1. transition state in the aqueous cleavage of the Si-Cl bond of Si(OSiH3)(OH)2-Cl (a cluster model of SiO2 with leftover Cl) by OH⁻, 3 further explicit waters, etchant at 1 mol/L, direct path with no adduct; at this point: Si-O forms and Si-Cl breaks: ωB97M-V/SMD//B3LYP-D4 Si-Cl Wiberg bond order (bond to the leaving group) 0.56, intrinsic atomic orbital charge on the central Si 1.73 e, intrinsic atomic orbital charge on the leaving Cl -0.56 e, Si-O Wiberg bond order (forming bond) 0.24
2. first transition state in the aqueous cleavage of the Si-Cl bond of SiCl(OH)2-Cl by HF2⁻, 3 further explicit waters, etchant at 1 mol/L, associative path; at this point: Si-F forms: ωB97M-V/SMD//B3LYP-D4 Si-Cl Wiberg bond order (bond to the leaving group) 0.75, intrinsic atomic orbital charge on the central Si 1.60 e, intrinsic atomic orbital charge on the leaving Cl -0.44 e, Si-F Wiberg bond order (forming bond) 0.17
3. intermediate in the aqueous cleavage of the Si-Cl bond of Si(OSiH3)(OH)2-Cl (a cluster model of SiO2 with leftover Cl) by F⁻, 3 further explicit waters, etchant at 1 mol/L, associative path; at this point: adduct: ωB97M-V/SMD//B3LYP-D4 Si-Cl Wiberg bond order (bond to the leaving group) 0.50, intrinsic atomic orbital charge on the central Si 1.82 e, intrinsic atomic orbital charge on the leaving Cl -0.61 e, Si-F Wiberg bond order (new bond) 0.48
4. first transition state in the aqueous cleavage of the Si-Cl bond of Si(SiH3)3-Cl (a cluster model of silicon after a halogen's etch) by acid hydrolysis with H3O⁺, 3 further explicit waters, etchant at 1 mol/L, associative path; at this point: Si-O forms: ωB97M-V/SMD//B3LYP-D4 Si-Cl Wiberg bond order (bond to the leaving group) 0.65, intrinsic atomic orbital charge on the central Si 0.25 e, intrinsic atomic orbital charge on the leaving Cl -0.48 e, Si-O Wiberg bond order (forming bond) 0.15